DFT results

gas-phase dissociative electron attachment e⁻ + Mg(vinyl)Cl → MgCl⁻ + C2H3
functional: PBE0-D3(BJ)//ωB97X-D3(BJ)
remark: not checked against measurements
Eth (thermochemical, 0 K): 1.36 eV

gas-phase EI fragmentation pathway IrO2(OH) + e⁻ → IrO(OH) + O⁺ + 2e⁻
functional: B2GP-PLYP-D3(BJ)//ωB97X-D3(BJ)
remark: not checked against measurements
Eth (thermochemical, 0 K): 18.39 eV

gas-phase EI fragmentation pathway GeClBr2 + e⁻ → GeBr2 + Cl⁺ + 2e⁻
functional: PBE0-D3(BJ)//ωB97X-D3(BJ)
remark: not checked against measurements
Eth (thermochemical, 0 K): 15.10 eV

BCl2⁺ + OH⁻ channel in the electron-impact ion-pair dissociation of gas-phase BCl2(OH)
functional: PBE0-D3(BJ)//ωB97X-D3(BJ)
remark: not checked against measurements
Eth (thermochemical, 0 K): 11.99 eV

the gas-phase dissociative electron attachment e⁻ + ReO(NMe2) → Re(NMe2) + O⁻
functional: ωB97M-V//ωB97X-D3(BJ)
remark: not checked against measurements
Eth (thermochemical, 0 K): 5.27 eV

gas-phase dissociative ionization e⁻ + SiH3(iPr) → SiH3 + iPr⁺ + 2 e⁻
functional: CCSD(T)//ωB97X-D3(BJ)
remark: not checked against measurements
Eth (thermochemical, 0 K): 10.85 eV

gas-phase dissociative ionization e⁻ + GeMe(OH)3 → GeMe(OH)2⁺ + OH + 2 e⁻
functional: ωB97M-V//ωB97X-D3(BJ)
remark: not checked against measurements
Eth (thermochemical, 0 K): 11.44 eV

electron-induced dipolar dissociation of gaseous NH2Cl into H⁻ and NHCl⁺
functional: CCSD(T)//ωB97X-D3(BJ)
remark: not checked against measurements; a ground state's spin is unsure
Eth (thermochemical, 0 K): 13.67 eV